Relaxed structures from a DFT study of the aqueous oxidation of the In-P bond of In(OH)2(H2O)-PH2 (a cluster model of InP) by H2O2; 6 further explicit waters, multistep oxidation

They can include metastable forms and fragments. Learned potentials proposed many of the starting structures.

The reactants' complex (20 H, 1 In, 11 O and 1 P atoms, singlet), relaxed in B3LYP-D4 in a continuum of water:
33
pbc="F F F"
O -1.123 -0.821 1.978
In 0.678 0.181 1.549
O 0.182 1.34 -0.122
O 1.502 -1.567 0.414
P 2.328 0.918 3.275
O 3.286 1.41 -0.399
O 2.413 2.446 -0.902
O -2.252 -1.48 -1.71
O -0.09 0.128 -2.43
O -2.308 2.605 0.165
O 2.434 -0.677 -1.944
O -0.875 -2.868 0.3
O -3.188 0.051 0.464
H -1.233 -0.957 2.932
H -0.623 1.881 0.045
H 0.755 -2.196 0.243
H 1.885 -1.321 -0.471
H 2.178 2.29 2.931
H 1.355 0.967 4.311
H -2.966 -0.432 -0.366
H 1.506 2.126 -0.586
H -1.519 -0.918 -2.049
H -1.808 -2.091 -1.082
H -0.031 0.63 -1.555
H -0.251 0.8 -3.109
H -2.712 1.704 0.282
H -2.475 3.067 1
H 1.556 -0.418 -2.33
H 2.889 -1.221 -2.605
H -1.083 -2.222 1.035
H -1.033 -3.755 0.656
H -2.484 -0.256 1.094
H 3.106 0.656 -1.014

The products' complex (20 H, 1 In, 11 O and 1 P atoms, singlet), relaxed in B3LYP-D4 in a continuum of water:
33
pbc="F F F"
O 0.708 -1.719 0.45
In -0.203 0.02 -0.412
O 1.439 0.571 -1.66
O -1.036 -1.212 -2.172
P 2.715 -0.276 -2.178
O -2.869 2.339 0.715
O -1.275 1.771 -1.425
O 0.642 1.532 1.08
O 0.009 -3.532 -1.355
O -0.357 -1.84 2.861
O 0.943 3.099 -2.267
O -1.995 -0.142 0.684
O 0.005 0.749 3.53
H 1.672 -1.618 0.48
H 1.273 2.168 -2.124
H -2.007 -1.234 -2.175
H -0.738 -2.153 -2.021
H 2.142 -1.534 -2.551
H 3.252 -0.833 -0.97
H -0.101 -0.23 3.389
H -0.61 2.432 -1.743
H 1.607 1.611 1.005
H 0.453 1.272 2.031
H 0.366 -2.943 -0.624
H 0.782 -3.787 -1.88
H 0.102 -1.863 1.966
H 0.054 -2.538 3.392
H -1.843 2.21 -0.743
H 0.981 3.244 -3.224
H -1.828 -0.641 1.498
H -2.586 1.385 0.863
H 0.716 0.842 4.182
H -2.414 2.849 1.401

An intermediate (20 H, 1 In, 11 O and 1 P atoms, singlet), relaxed in B3LYP-D4 in a continuum of water:
33
pbc="F F F"
O -0.948 1.467 -1.506
In 0.477 1.296 0.247
O -1.192 1.6 1.538
O 1.295 -0.431 -1.073
P 2.226 3.056 -0.151
O 0.516 0.275 3.084
O 0.886 -0.249 1.775
O -0.6 -2.287 -1.231
O 3.149 -1.263 0.785
O -2.754 -0.509 -1.357
O -0.745 -2.288 1.505
O -2.875 -0.467 1.308
O 0.849 0.876 -3.481
H -0.419 1.332 -2.333
H -1.506 2.516 1.533
H 0.612 -1.163 -1.166
H 2.062 -0.818 -0.582
H 2.285 3.439 1.218
H 3.288 2.115 -0.035
H -0.248 0.858 2.832
H -3.613 -0.476 -1.803
H -1.655 0.764 -1.51
H -0.672 -2.456 -0.261
H 3.899 -0.651 0.835
H 2.451 -0.869 1.371
H -1.402 -1.756 -1.431
H -2.936 -0.509 -0.373
H -0.523 -2.983 2.142
H -0.076 -1.547 1.641
H -2.248 -1.201 1.485
H -2.313 0.351 1.421
H 1.272 0.376 -2.749
H 1.459 1.604 -3.676

An intermediate (20 H, 1 In, 11 O and 1 P atoms, singlet), relaxed in B3LYP-D4 in a continuum of water:
33
pbc="F F F"
O -1.743 0.507 -1.365
In -0.029 1.13 0.122
O -1.569 1.484 1.634
O 1.395 0.026 -1.34
P 0.542 3.395 -0.867
O -1.042 -0.996 2.105
O -0.18 -0.943 0.927
O 3.7 -0.899 -0.221
O 2.171 -1.367 1.964
O 1.705 1.297 1.76
O 0.387 -2.044 -2.79
O -1.548 -2.191 -0.904
O -3.676 1.777 0.082
H -1.871 -0.469 -1.303
H -1.291 2.182 2.245
H 1.021 -0.719 -1.879
H 2.245 -0.314 -0.954
H 0.142 3.03 -2.183
H -0.716 3.976 -0.542
H -1.371 -0.046 2.138
H 2.47 1.789 1.423
H -2.564 0.909 -0.982
H 4.023 -1.698 -0.664
H -4.395 1.218 0.412
H 2.154 -1.946 2.739
H 3.281 -1.215 0.615
H 2.039 0.393 1.984
H 0.004 -1.734 -3.625
H -0.386 -2.238 -2.207
H -1.02 -1.824 -0.127
H -2.163 -2.851 -0.554
H -2.955 1.726 0.78
H 1.239 -1.345 1.578

An intermediate (20 H, 1 In, 11 O and 1 P atoms, singlet), relaxed in B3LYP-D4 in a continuum of water:
33
pbc="F F F"
O -0.968 1.685 -1.608
In 0.531 1.588 0.142
O -0.925 1.124 1.601
O 1.181 -0.218 -0.7
P 1.612 3.842 -0.037
O 0.993 0.459 3.233
O 1.93 0.907 2.227
O -0.663 -2.048 -1.348
O 3.005 -1.362 1.258
O -2.851 -0.226 -1.349
O -1.312 -3.019 1.109
O -2.868 -0.693 1.285
O 0.88 0.482 -3.28
H -0.436 1.365 -2.377
H -1.339 1.941 1.918
H 0.032 -1.374 -1.101
H 1.885 -0.633 -0.17
H 2.912 3.33 0.231
H 1.754 3.743 -1.449
H 0.125 0.652 2.752
H -3.728 -0.143 -1.752
H -1.707 1.023 -1.513
H -1.051 -2.754 0.187
H 2.7 -2.19 1.662
H 3.973 -1.427 1.241
H -1.461 -1.508 -1.521
H -2.995 -0.401 -0.376
H -1.785 -3.858 1.008
H 2.367 0.058 1.94
H -2.398 -1.558 1.313
H -2.15 -0.019 1.443
H 1.18 0.147 -2.394
H 1.579 1.085 -3.574

An intermediate (20 H, 1 In, 11 O and 1 P atoms, singlet), relaxed in B3LYP-D4 in a continuum of water:
33
pbc="F F F"
O 0.269 2.152 -1.453
In 0.974 0.74 0.196
O -0.926 0.738 1.127
O 0.997 -0.894 -1.121
P 2.899 2.072 1.098
O 0.239 -0.355 3.165
O 1.114 -0.91 2.158
O 1.121 -3.517 -0.727
O 0.18 4.571 -0.212
O -2.1 1.305 -2.398
O -0.186 -3.146 1.569
O -2.36 -1.519 0.769
O -1.581 -1.301 -1.889
H -0.637 1.904 -1.793
H -1.331 1.618 1.117
H 1.106 -2.531 -0.906
H 1.559 -0.674 -1.88
H 3.718 0.93 1.317
H 3.435 2.337 -0.192
H -0.384 0.171 2.572
H -1.991 0.33 -2.219
H 0.199 3.065 -1.073
H 0.268 -3.438 0.731
H 0.778 4.487 0.549
H 0.538 5.316 -0.721
H 0.593 -3.911 -1.437
H -2.836 1.585 -1.832
H -0.116 -3.883 2.195
H 0.668 -1.785 1.946
H -1.714 -2.177 1.102
H -1.904 -0.649 0.921
H -0.618 -1.17 -1.682
H -1.972 -1.463 -0.998

The reactants' complex (20 H, 1 In, 11 O and 1 P atoms, singlet), relaxed in B3LYP-D4 in a continuum of water:
33
pbc="F F F"
O -0.045 1.666 -1.256
In 1.225 1.181 0.362
O -0.016 0.074 1.657
O 1.796 -0.869 -0.568
P 3.594 1.92 0.742
O 0.975 -2.157 2.58
O 1.457 -2.785 1.373
O 0.255 3.062 1.58
O -1.831 3.299 -0.133
O -1.808 -0.112 -2.05
O -0.79 -3.464 0.099
O -2.109 -1.173 0.516
O 0.061 -2.113 -2.251
H 0.457 2.072 -1.979
H -0.319 0.639 2.384
H -0.58 3.273 1.086
H 1.789 -1.542 0.157
H 3.936 1.814 -0.635
H 3.281 3.306 0.663
H 0.612 -1.269 2.245
H -2.429 0.274 -2.685
H -1.152 0.611 -1.808
H -2.604 2.767 0.11
H -1.315 -4.254 0.297
H -1.241 2.683 -0.656
H 0.815 3.849 1.489
H -2.152 -0.8 -0.392
H -0.672 -1.457 -2.315
H 0.625 -3.154 0.958
H -1.374 -2.675 0.293
H -1.363 -0.673 0.948
H 1.166 -1.244 -1.242
H -0.246 -2.749 -1.572
